With HSE06 on r2SCAN+rVV10 geometries, we obtain for tetragonal (P42/nmc) HfO2 co-doped with Y on 12.5% and Si on 6.25% of the cation sites, with compensating vacancies on 3.12% of the O sites (σ = 0, single SQS configuration, Hf26Y4Si2O62) (remark: the same calculation in r2SCAN+rVV10 missed its lab check; the polar phase is strongly distorted) a total energy difference with respect to the polar Pca2_1 polymorph of -51.7 meV per formula unit.
With HSE06 on r2SCAN+rVV10 geometries, we obtain for cation-anion co-doped m-Hf0.5Zr0.5O2 (P21/c), Nb on 6.25% of cation sites, N on 3.12% of anion sites (σ = 0, single SQS configuration, Hf15Zr15Nb2O62N2) (remark: not checked against measurements) a total energy difference with respect to the polar Pca2_1 polymorph of -73.3 meV per formula unit.
Calculations on the antipolar Pbca phase of Hf0.5Zr0.5O2 with 3.12% Ce substitution on the cation sublattice (σ = 0, single SQS configuration, Zr16Hf15CeO64) with DFT-PBEsol (remark: not checked against measurements) yield a total energy difference with respect to the polar Pca2_1 polymorph of -12.3 meV per formula unit.
Calculations on yttrium-doped ZrO2, antipolar orthorhombic phase (Pbca), 12.5% of cation sites doped, 3.12% of oxygen sites vacant as compensation (σ = 0, single SQS configuration, Zr28Y4O62) with r2SCAN+rVV10 (remark: not checked against measurements; a more distorted form of the stress-free polar phase is lower) yield a total energy difference with respect to the polar Pca2_1 polymorph of -18.6 meV per formula unit.
With HSE06 on r2SCAN+rVV10 geometries, we obtain for tetragonal (P42/nmc) HfO2 co-doped with Al on 6.25% and Ti on 3.12% of the cation sites, with compensating vacancies on 1.56% of the O sites (σ = 0, single SQS configuration, Hf29Al2TiO63) (remark: the same calculation in r2SCAN+rVV10 missed its lab check; the tetragonal cell is distorted, and is tetragonal only on average) a total energy difference with respect to the polar Pca2_1 polymorph of -7.3 meV per formula unit.
Calculations on dysprosium-doped HfO2, antipolar orthorhombic phase (Pbca), 12.5% of cation sites doped, 3.12% of oxygen sites vacant as compensation (σ = 0, single SQS configuration, Hf28Dy4O62) with r2SCAN+rVV10 (remark: not checked against measurements) yield a total energy difference with respect to the polar Pca2_1 polymorph of -4.6 meV per formula unit.
Calculations on t-phase Hf0.5Zr0.5O2 (space group P42/nmc) with 3.12 cation% Y and 3.12 cation% Ta (σ = 0, single SQS configuration, Hf15Zr15YTaO64) with DFT-r2SCAN (remark: the same calculation in r2SCAN+rVV10 missed its lab check) yield a total energy difference with respect to the polar Pca2_1 polymorph of 50.4 meV per formula unit.
With HSE06 on r2SCAN+rVV10 geometries, we obtain for the tetragonal (P42/nmc) phase of Hf0.5Zr0.5O2 doped with Co on 9.38% of cation sites, with 4.69% of the O sites vacant for charge compensation (σ = 0, single SQS configuration, Zr15Hf14Co3O61) (remark: the same calculation in r2SCAN+rVV10 missed its lab check) a total energy difference with respect to the polar Pca2_1 polymorph of -21.3 meV per formula unit.
With DFT (LDA), we obtain for monoclinic (P21/c) HfO2 with Gd on 6.25% of the cation sites and Ta on 6.25% of the cation sites (stress-free, one quasi-random Hf28Gd2Ta2O64 cell) (remark: not checked against measurements) a total energy difference with respect to the polar Pca2_1 polymorph of -39.7 meV per formula unit.
Calculations on antipolar orthorhombic (Pbca) Hf0.5Zr0.5O2 with Al on 6.25% of the cation sites, Ga on 6.25% of the cation sites and compensating vacancies on 3.12% of the O sites (stress-free, one quasi-random Hf14Zr14Al2Ga2O62 cell) with DFT-PBEsol (remark: not checked against measurements; the polar phase is strongly distorted) yield a total energy difference with respect to the polar Pca2_1 polymorph of 14.4 meV per formula unit.
Calculations on the tetragonal (P42/nmc) phase of ZrO2 doped with Al on 18.8% of cation sites, with 4.69% of the O sites vacant for charge compensation (σ = 0, single SQS configuration, Zr26Al6O61) with r2SCAN+rVV10 (remark: this method missed its lab check; the polar phase is strongly distorted; the tetragonal cell is distorted, and is tetragonal only on average) yield a total energy difference with respect to the polar Pca2_1 polymorph of -86.1 meV per formula unit.
Calculations on N-doped tetragonal (P42/nmc) ZrO2 with N on 6.25% of anion sites and charge-compensating O vacancies on 3.12% of O sites (σ = 0, Zr32O58N4 supercell) with DFT-PBEsol (remark: the same calculation in r2SCAN+rVV10 missed its lab check; the polar phase is strongly distorted; a more distorted form of the stress-free polar phase is lower) yield a total energy difference with respect to the polar Pca2_1 polymorph of -20.4 meV per formula unit.
With DFT (LDA), we obtain for the tetragonal (P42/nmc) phase of HfO2 doped with La on 12.5% of cation sites, with 3.12% of the O sites vacant for charge compensation (σ = 0, single SQS configuration, Hf28La4O62) (remark: the same calculation in r2SCAN+rVV10 missed its lab check; the tetragonal cell is distorted, and is tetragonal only on average; nearer to cubic than to tetragonal) a total energy difference with respect to the polar Pca2_1 polymorph of -25.6 meV per formula unit.
With DFT (LDA), we obtain for antipolar orthorhombic ZrO2 (space group Pbca) in which aluminum and germanium substitute for 6.25% and 3.12% of the cations, respectively, and 1.56% of the oxygen sites are left empty to compensate (σ = 0, single SQS configuration, Zr29Al2GeO63) (remark: not checked against measurements; the polar phase is strongly distorted) a total energy difference with respect to the polar Pca2_1 polymorph of 17.8 meV per formula unit.
Calculations on tetragonal P42/nmc Hf0.5Zr0.5O2 co-doped with Sc on 6.25% of cation sites and F on 3.12% of anion sites (σ = 0, single SQS configuration, Hf15Zr15Sc2O62F2) with r2SCAN+rVV10 (remark: this method missed its lab check) yield a total energy difference with respect to the polar Pca2_1 polymorph of 57.4 meV per formula unit.
Calculations on cation-anion co-doped m-ZrO2 (P21/c), Nb on 12.5% of cation sites, N on 6.25% of anion sites (σ = 0, single SQS configuration, Zr28Nb4O60N4) with DFT-r2SCAN (remark: not checked against measurements) yield a total energy difference with respect to the polar Pca2_1 polymorph of -60.4 meV per formula unit.
Calculations on Sn-doped orthorhombic Pbcn HfO2 with 3.12% of cation sites doped (σ = 0, single SQS configuration, Hf31SnO64) with DFT (LDA) (remark: not checked against measurements) yield a total energy difference with respect to the polar Pca2_1 polymorph of 110.9 meV per formula unit.
With r2SCAN+rVV10, we obtain for the tetragonal (P42/nmc) phase of HfO2 doped with Sm on 18.8% of cation sites, with 4.69% of the O sites vacant for charge compensation (σ = 0, single SQS configuration, Hf26Sm6O61) (remark: this method missed its lab check; the polar phase is strongly distorted; the tetragonal cell is distorted, and is tetragonal only on average; nearer to cubic than to tetragonal) a total energy difference with respect to the polar Pca2_1 polymorph of -71.0 meV per formula unit.
Calculations on Yb-doped monoclinic ZrO2 (P21/c) with Yb on 12.5% of cation sites and charge-compensating vacancies on 3.12% of O sites (σ = 0, single SQS configuration, Zr28Yb4O62) with DFT (LDA) (remark: not checked against measurements) yield a total energy difference with respect to the polar Pca2_1 polymorph of -20.9 meV per formula unit.
Calculations on monoclinic (P21/c) ZrO2 with Nd on 12.5% of the cation sites and compensating vacancies on 3.12% of the O sites (stress-free, one quasi-random Zr28Nd4O62 cell) with HSE06 on r2SCAN+rVV10 geometries (remark: not checked against measurements; the polar phase is strongly distorted) yield a total energy difference with respect to the polar Pca2_1 polymorph of -24.1 meV per formula unit.
Calculations on Y-Ta co-doped Pbcn HfO2 (12.5 cat.% Y, 12.5 cat.% Ta) (σ = 0, single SQS configuration, Hf24Y4Ta4O64) with DFT-PBEsol (remark: not checked against measurements) yield a total energy difference with respect to the polar Pca2_1 polymorph of 45.0 meV per formula unit.
Calculations on antipolar orthorhombic (Pbca) HfO2 with V on 3.12% of the cation sites and N on 1.56% of the anion sites (stress-free, one quasi-random Hf31VO63N cell) with DFT-r2SCAN (remark: not checked against measurements) yield a total energy difference with respect to the polar Pca2_1 polymorph of -11.1 meV per formula unit.
Calculations on Sn-substituted Hf0.5Zr0.5O2 with the tetragonal P42/nmc structure and an Sn cation fraction of 6.25% (σ = 0, single SQS configuration, Hf15Zr15Sn2O64) with DFT-r2SCAN (remark: the same calculation in r2SCAN+rVV10 missed its lab check; the tetragonal cell has distorted in this method) yield a total energy difference with respect to the polar Pca2_1 polymorph of 48.9 meV per formula unit.
Calculations on orthorhombic HfO2 (Pbcn, nonpolar) with cation substitution levels of 3.12% Al and 3.12% Gd and a compensating O-site vacancy fraction of 1.56% (σ = 0, single SQS configuration, Hf30AlGdO63) with r2SCAN+rVV10 (remark: not checked against measurements) yield a total energy difference with respect to the polar Pca2_1 polymorph of 60.5 meV per formula unit.